Compound & Method & Volume [Å³/atom] \\
\hline
D03 triiron aluminide & r²SCAN0 & 13 \\